Q: What does PBEsol give for tetragonal ZrTiCu [P4/nmm, tetragonal]?
A: The heat of formation is -0.13 eV per atom.

Task: estimate the BEEF-vdW result for cubic CoNi3S4 [P-43m, cubic].
Answer: heat of formation -0.37 eV per atom

Task: estimate the r²SCAN+D3(BJ)-ATM result for LaAu2InO4 [P-3m1].
Answer: heat of formation -1.67 eV per atom

Q: What does TM give for YFe2S3 [P-3m1] (remark: not the ground state)?
A: The heat of formation is -0.87 eV per atom.

Q: What does r2SCAN give for AlB2-type CrB2 [P6/mmm, hexagonal]?
A: The heat of formation is -0.34 eV per atom.
When CrB2 (P6/mmm) is measured, the formation enthalpy is -31 kcal/mol, or -0.448 eV/atom (C32, hexagonal).

Q: What does PBEsol give for orthorhombic Ga3GeSe2 [Immm, orthorhombic]?
A: The heat of formation is -0.24 eV per atom.

Q: What does LDA give for tetragonal AgBS2 [I-42d, tetragonal] (remark: doubtful: it includes the strain energy of another functional's geometry)?
A: The heat of formation is -0.34 eV per atom.

Task: estimate the mBEEF result for tetragonal Hf4CB3 [P4/mmm, tetragonal].
Answer: heat of formation -0.55 eV per atom

Task: estimate the HSE06 result for tetragonal CuAuZnSnSe4 [I-4, tetragonal].
Answer: heat of formation -0.42 eV per atom

Q: What does r2SCAN give for orthorhombic AuInSb2 [Pmm2, orthorhombic]?
A: The heat of formation is 0.16 eV per atom.

Q: What does PET-OMat-S (machine-learned potential) give for cubic AgNi4Sn [F-43m, cubic]?
A: The heat of formation is 0.03 eV per atom.

Q: What does BEEF-vdW give for tetragonal RhIn2 [I4/mcm, tetragonal]?
A: The heat of formation is -0.31 eV per atom.

Q: What does LDA give for AuTlBr4 [C2/m]?
A: The heat of formation is -0.66 eV per atom.

Task: estimate the SevenNet-l3i5 (machine-learned potential) result for monoclinic SrGa4S7 [C2/c, monoclinic].
Answer: heat of formation -0.93 eV per atom

Q: What does r2SCAN give for rhombohedral YWN3 [R3c, rhombohedral]?
A: The heat of formation is -1.18 eV per atom.

Task: estimate the PBEsol result for orthorhombic Mg3HfTi2Ir3Ga3 [Imm2, orthorhombic].
Answer: heat of formation -0.56 eV per atom

Q: What does MACE-MPA-0 (machine-learned potential) give for orthorhombic W2VSi2Ge [Cmmm, orthorhombic]?
A: The heat of formation is 0.08 eV per atom.

Q: What does r2SCAN give for rhombohedral BiInO3 [R3c, rhombohedral]?
A: The heat of formation is -1.57 eV per atom.

Q: What does LDA give for trigonal ZrSnC2 [P3m1, trigonal] (remark: doubtful: it includes the strain energy of another functional's geometry)?
A: The heat of formation is 0.33 eV per atom.

Q: What does PBEsol give for monoclinic Al3Sb2As [Cm, monoclinic]?
A: The heat of formation is -0.20 eV per atom.

Q: What does BEEF-vdW give for GaIn3As2PSb [Pm]?
A: The heat of formation is -0.15 eV per atom.

Task: estimate the SCAN+rVV10 result for hexagonal Mo2GaC [P-6m2, hexagonal].
Answer: heat of formation -0.06 eV per atom

Q: What does PET-OMAD-S (machine-learned potential) give for cubic GaCu3 [Pm-3m, cubic]?
A: The heat of formation is -0.12 eV per atom.

Task: estimate the BEEF-vdW result for orthorhombic SrAg2GaSn [Imm2, orthorhombic].
Answer: heat of formation -0.31 eV per atom

Q: What does PET-OMAD-S (machine-learned potential) give for monoclinic In2Sc3P2N3 [C2/m, monoclinic]?
A: The heat of formation is -0.84 eV per atom.

Task: estimate the mBEEF result for cubic MgYCo4 [F-43m, cubic].
Answer: heat of formation -0.16 eV per atom

Q: What does SCAN give for rhombohedral MgBi2HfO6 [R3, rhombohedral] (remark: doubtful: it includes the strain energy of another functional's geometry)?
A: The heat of formation is -2.35 eV per atom.

Q: What does LDA give for cadmoselite (CdSe)?
A: The heat of formation is -0.53 eV per atom.
In experiments on it, the formation enthalpy is -136 kJ/mol (α (hexagonal), 298 K).

Task: estimate the r2SCAN result for Pb5SSe2Te2 [R3m].
Answer: heat of formation -0.60 eV per atom

Task: estimate the PBEsol result for rhombohedral Ba2MgRh [R3m, rhombohedral].
Answer: heat of formation -0.16 eV per atom

Task: estimate the SevenNet-0 (machine-learned potential) result for cubic HfRuRhIn [F-43m, cubic].
Answer: heat of formation -0.66 eV per atom

Q: What does PBEsol give for orthorhombic ordered Sc0.5Ga0.5N [Pmc21, orthorhombic]?
A: The heat of formation is -1.14 eV per atom.